Compound, Functional, O-H bond length within the adsorbate [Å]
CH₂CH₂OH adsorbed on the Mo(110) surface, rev-vdW-DF2, 0.98